Computed values

crystal  system  method  remark  thermodynamic threshold energy at 0 K [eV]
gas-phase dissociative ionization e⁻ + YEt2(OH) → YEt2⁺ + OH + 2 e⁻  -  CCSD(T)//ωB97X-D3(BJ)  not checked against measurements  10.77
dissociative attachment process e + TiF4(PH3) → F + TiF3(PH3)⁻ in the gas phase  -  CCSD(T)//ωB97X-D3(BJ)  not checked against measurements; some of this molecule's thresholds have a large triples correction  4.96
dissociative electron attachment to gas-phase SnCl3(NCO) producing SnCl3⁻ and NCO  -  CCSD(T)//ωB97X-D3(BJ)  not checked against measurements  -0.53
gas-phase dissociative ionization e⁻ + BBr3(PMe3) → BBr3 + PMe3⁺ + 2 e⁻  -  CCSD(T)//ωB97X-D3(BJ)  not checked against measurements  9.40
gas-phase dissociative ionization e⁻ + TeMe(OSiMe3) → TeMe + OSiMe3⁺ (rearranged) + 2 e⁻  -  B2GP-PLYP-D3(BJ)//ωB97X-D3(BJ)  not checked against measurements  8.73
gas-phase dissociative ionization e⁻ + MoCl4(thf)2 → MoCl3(thf)2 + Cl⁺ + 2 e⁻  thf: tetrahydrofuran  r2SCAN-D4//ωB97X-D3(BJ)  not checked against measurements  16.21
gas-phase dissociative ionization e⁻ + ZrPh(OMe)3 → Zr(OMe)3⁺ + Ph + 2 e⁻  -  PBE0-D3(BJ)//ωB97X-D3(BJ)  not checked against measurements  9.27
the gas-phase ion-pair formation e⁻ + Zr(OMe)4(NHMe2) → Zr(OMe)3(NHMe2)⁺ + OCH3⁻ + e⁻  -  r2SCAN-D4//ωB97X-D3(BJ)  not checked against measurements  7.39